Calculated properties

| formula | system | method | remark | smallest bond length d(Si–O) [Å] | max. Si-O bond distance [Å] | min. Si-O bond length (O in adsorbate) [Å] | maximum Si–O bond distance to the adsorbate [Å] |
|---|---|---|---|---|---|---|---|
| dehydrated amorphous SiO2 surface exposing strained silicon atoms and bearing 1.4 free OH groups per square nanometer | surface Si atom (bonded to 3 O, and to 2 O of the adsorbate; 1.4 Å below the adsorbate-free surface's top heavy atom) beside reacted acetylacetone (enol) (split into C5H7O2 (on Si) and H (on O)), adsorbed at an areal density of 0.69/nm² | r²SCAN+rVV10 | one small patch, and a learned potential made the glass; the surface is metastable, as it has a lower form; other products may be lower | 1.64 | 1.70 | 1.74 | 1.92 |